Simulation summary

We ran r2SCAN+rVV10 on GaRh$_2$Sr$_2$ (C2/c) and found that its density is 6.63 g cm⁻³, its decomposition energy (negative if stable) is -9 meV/atom, its cohesive energy of the solid is 4.22 eV atom⁻¹ and its N(E$_F$) is 0.38 per eV per atom.

When Bi2 Fe1 Tb6 (P-62m, #189) is calculated with r2SCAN, the density is 9.28 g cm⁻³, the decomposition energy (negative if stable) is 11 meV/atom and the N(E$_F$) is 0.59 per eV per atom.

We ran r2SCAN on CsNaTiO3 (Cmcm) and found that its density is 4.43 g cm⁻³, its decomposition energy (negative if stable) is -2 meV/atom and its cohesive energy of the solid is 5.14 eV atom⁻¹.

We ran r2SCAN+rVV10 on Bi$_3$TiLa (Pbcm) and found that its density is 9.40 g cm⁻³, its decomposition energy (negative if stable) is 1 meV/atom, its cohesive energy of the solid is 4.02 eV atom⁻¹ and its N(E$_F$) is 0.44 per eV per atom.

When Cr2TcSe4 (C2/m) is calculated with r2SCAN+rVV10, the density is 6.50 g cm⁻³, the decomposition energy (negative if stable) is 83 meV/atom, the cohesive energy of the solid is 4.19 eV atom⁻¹ and the N(E$_F$) is 0.13 per eV per atom.

When Ni$_{13}$Fe$_3$ (P$\bar{6}$m2) is calculated with r2SCAN, the density is 8.97 g cm⁻³, the decomposition energy (negative if stable) is 20 meV/atom, the cohesive energy of the solid is 4.73 eV atom⁻¹ and the N(E$_F$) is 0.74 per eV per atom.

We ran PBEsol on Sr2ThO4 (Pbam) and found that its density is 6.71 g cm⁻³ and its decomposition energy (negative if stable) is 31 meV/atom.

We ran PBEsol on hexagonal uranium disilicide and found that its density is 9.37 g cm⁻³, its decomposition energy (negative if stable) is 97 meV/atom and its N(E$_F$) is 1.85 per eV per atom. In experiments on it, the density is 9.25 g/cm³ (β, hexagonal, X-ray density).